Simulation summary

Sc2HfZr2Co2 [P1] by r2SCAN+rVV10 (remark: doubtful: it includes the strain energy of another functional's geometry) → mixing energy relative to Sc2Zr3Co2 and Sc2Hf3Co2 in the C2/m structure 1.482 meV/atom